With DFT-r2SCAN, we obtain for Cu substituting for Ni at the Σ7 (321)[-111] symmetric tilt grain boundary in CsCl-type NiAl (substituting on the most open Ni site, one solute atom per 0.92 nm²) (remark: not checked against measurements) a segregation energy from substitutional solution in the NiAl bulk (negative when the solute is bound) of -0.29 eV.